{"compound": "Ba3Sb2P4", "space_group": "P21/c", "method": "r2SCAN", "total magnetic moment per atom [μB/atom]": 0.00}
{"compound": "LiMgPdSn-type CoFeMnGe(110) surface", "method": "r2SCAN", "WF [eV]": 4.73}